First-principles data

intermetallic Ni3In (No. 194) / DFT (PBEsol) / atomic volume: 12 Å^3/atom